Crystal  System  Method  Remark  Result
scission of surface-bound HCOOH into surface-bound HCO and OH on Mo(321)  -  RPBE//rev-vdW-DF2  not checked against measurements  ΔE of reaction with adsorbates at infinite separation -1.63 eV
Si(100)-(2×1), with one H on each dimer atom  reaction Ru(dmbd)(CO)3 → Ru(dmbd)(CO)2* + CO (Ru(dmbd)(CO)3 = tricarbonyl(2,3-dimethylbutadiene)ruthenium), 1.18 nm² cell  HSE06-D3(BJ)//r2SCAN+rVV10  not checked against measurements  reaction energy from the separated reactants to the adsorbed products 0.02 eV; E(separated products) − E(separated reactants) 0.24 eV; gaseous product desorption energy 0.22 eV
elementary step Si3H8* → SiH3SiHSiH3* + H* on Si-terminated MoSi2(10-11) (hexagonal phase)  -  rev-vdW-DF2  not checked against measurements  ΔE of reaction with adsorbates at infinite separation -1.16 eV
bare TiN(100) slab  reaction [C6H13S]* + MoO2Cl2 → Cl* + [C6H13S]MoO2Cl at a full inhibitor layer of hexanethiol (bound by HexSH → C6H13S* + ½ H2; 5.6 per nm²), 1.78 nm² surface unit cell  r2SCAN+rVV10  not checked against measurements; other bonds change too  E(separated products) − E(separated reactants) 1.37 eV
Ta(NH3)I(ads) → TaI(ads) + NH3(ads) on ε-TaN(10-11) (N termination)  -  r2SCAN+rVV10//rev-vdW-DF2  this method puts whole depositions too far uphill  ΔE of reaction with adsorbates at infinite separation -0.32 eV
amorphous SiO2 with 4.1 OH per nm²  reaction [C5H9O2]* + Hf(NMe2)4 → NMe2* + [C5H9O2]Hf(NMe2)3 (Hf(NMe2)4 = tetrakis(dimethylamido)hafnium) at a full inhibitor layer of pivalic acid (bound by tBuCOOH + OH* → C5H9O2* + H2O; 2.8 per nm²), 1.45 nm² cell  optB88-vdW//r2SCAN+rVV10  not checked against measurements; one patch of a glass that a learned potential made; the slab has a lower form  reaction energy from the separated reactants to the adsorbed products -1.78 eV; E(separated products) − E(separated reactants) -0.09 eV
the reaction CH3CH2C(O)CHCCHC* → CH3CHC(O)CHCCHC* + H* on Ru(0001)  -  optB88-vdW//rev-vdW-DF2  not checked against measurements  ΔE of reaction with adsorbates at infinite separation -0.16 eV
In2O3 (bixbyite), (111) surface, no adsorbates  ligand transfer O* + SF4 → O-SF3* + F*, which hands F to a top In atom (originally bonded to 5 O), surface unit cell of 1.78 nm²  ωB97M-V//r2SCAN+rVV10  not checked against measurements; other bonds change too; the ligand ends on another atom  reaction energy ΔEr from the isolated reactants to the product -2.72 eV
H-terminated Ge(001)-(2×1) under −1.5% in-plane strain  reaction H* + H* → H2(g) (recombinative desorption) with one atom from each of two neighbouring top atoms that aren't dimerised (GeH-H and GeH-H), surface cell area 2.48 nm²  rev-vdW-DF2//r2SCAN+rVV10  not checked against measurements  reaction energy to the separated products -0.12 eV; energy change of reaction up to the adsorbed products -0.15 eV; ΔE_des of the gaseous product 0.02 eV
surface step CH3C* + O* → CH2C* + OH* on the (211) face of iridium  -  r2SCAN+rVV10//rev-vdW-DF2  not checked against measurements  ΔE of reaction with adsorbates at infinite separation 0.03 eV
cleavage of hydrogen from surface-bound CNH, with CN and H both staying adsorbed, on CoSi2(111) terminated by silicon  -  optB88-vdW//rev-vdW-DF2  not checked against measurements  ΔE of reaction with adsorbates at infinite separation 0.01 eV
bare Cu(111)  reaction C2H3O2* + H2 → AcOH + H* at a full inhibitor layer of acetic acid (bound by AcOH → C2H3O2* + ½ H2; 6.7 per nm²), 1.48 nm² cell  r2SCAN+rVV10  this method missed its lab check on layers' densities and losses  ΔE, separated reactants → separated products, annealed surface 0.64 eV
elementary step cyclo[CH(SiCl3)CHCHCHCH]_ads → Cp_ads + SiCl3_ads at the cobalt/silicon-terminated CoSi(100) surface  -  optB88-vdW//rev-vdW-DF2  not checked against measurements  ΔE of reaction with adsorbates at infinite separation -0.90 eV
the reaction Al(CH3)(Cp)* → Al(CH3)* + (Cp)* on Al-terminated θ-CuAl2(001)  -  rev-vdW-DF2  this method puts whole depositions too far uphill; a bond is so stretched that an adsorbate may be little more than its pieces  ΔE of reaction with adsorbates at infinite separation -0.19 eV
MoNI2* → MoNI* + I* on the Mo/N-terminated β-Mo2N(001) surface  -  r2SCAN+rVV10//rev-vdW-DF2  this method puts whole depositions too far uphill  ΔE of reaction with adsorbates at infinite separation -0.55 eV
amorphous Si3N4 with 4.3 NH2 and 4.3 NH per nm²  reaction RuO4 → RuO4* (in which the surface's Si-N bond parts) at a full inhibitor layer of HCOOH (bound by HCOOH + NH2* → CHO2* + NH3; 4.3 per nm²), less one molecule per cell,, 1.16 nm² cell  optB88-vdW//r2SCAN+rVV10  not checked against measurements; its edge-sharing tetrahedra may be unusually reactive; one patch of a glass that a learned potential made; other bonds change too; the slab has a lower form  reaction energy from the separated reactants to the adsorbed products 0.44 eV